First-principles data

tetragonal MnCoNi6 (P4/mmm), under biaxial strain of +4.5% in the (001) plane
functional: GGA-PBE
net magnetic moment: 1.16 μB per atom

tetragonal CrMn2GaN (P4/mmm), P4/mmm atomic arrangement with 33% mixed pairs
functional: PW91
net magnetic moment: 0.42 μB per atom

tetragonal CoPtAgAl (P4mm)
functional: GGA-PBE
net magnetic moment: 0.30 μB per atom

ZnCr2O4 (I41/amd)
functional: LDA+U
net magnetic moment: 0.00 μB per atom

orthorhombic Ni3Pd3InSn (Pmm2)
functional: LAK
net magnetic moment: 0.29 μB per atom

monoclinic ZrMo2IrSi4 (Pm)
functional: LDA
net magnetic moment: 0.05 μB per atom

cubic Li4CoF7 (F-43m), under biaxial strain of -0.75% in the (001) plane
functional: GGA-PBE
remark: doubtful
net magnetic moment: 0.33 μB per atom

cubic CdNi3O4 (Pm-3m), +1% uniaxial deformation along [111]
functional: GGA-PBEsol
remark: doubtful
net magnetic moment: 0.19 μB per atom

tetragonal Pb2CoZnS4 (P4/mmm), under 3 GPa
functional: r²SCAN
net magnetic moment: 0.21 μB per atom

orthorhombic FeCdIn8 (C222), under +1.8% shear between [010] and [100]
functional: GGA-PBEsol
net magnetic moment: 0.17 μB per atom

BaMnO3 (R3m), +1.5% biaxial strain in the (0001) plane
functional: HSE06
net magnetic moment: 0.20 μB per atom

triclinic Rb6CoGe2O8 (P-1)
functional: PBE+U
net magnetic moment: 0.18 μB per atom